* bixbyite scandium oxide, rhodium substitutional on scandium, substitutional 8a site bonded to 6 O, mean bond length at the site 2.12 Å, chemical-potential limit that minimises the formation energy, μ_Rh − μ_Rh(elemental) = 0 eV, μ_Sc − μ_Sc(elemental) = -7.41 eV: r²SCAN with HSE06 band edges (remark: an unsure finite-size correction; not checked against measurements) formation energy with Fermi level at valence band top (charge -4) 19.04 eV
* HfZrO4 (P21), interstitial Cr, an ordered alloy, in the growth that favours it most, with chemical potentials relative to the elements of 0 eV for Cr: r²SCAN with HSE06 band edges (remark: a lower state may be missing; not checked against measurements) formation energy with Fermi level at valence band top (charge +3) -6.95 eV, formation energy with Fermi level at valence band top (charge +2) -3.50 eV, formation energy with Fermi level at valence band top (charge +1) 0.36 eV, formation energy with Fermi level at valence band top (charge 0) 4.77 eV, formation energy with Fermi level at valence band top (charge -1) 9.21 eV, formation energy with Fermi level at valence band top (charge -2) 14.04 eV
* cubic ordered In₀.₂₅Al₀.₇₅P (No. 215), bismuth substitutional on phosphorus, ordered alloy, under the most favorable growth conditions for the defect, Δμ_Bi = -0.17 eV and Δμ_P = -0.76 eV relative to the elemental phases: r²SCAN with HSE06 band edges (remark: not checked against measurements) formation energy with Fermi level at valence band top (charge +2) 1.24 eV, formation energy with Fermi level at valence band top (charge +1) 1.07 eV, formation energy with Fermi level at valence band top (charge 0) 1.43 eV, formation energy with Fermi level in mid gap 1.43 eV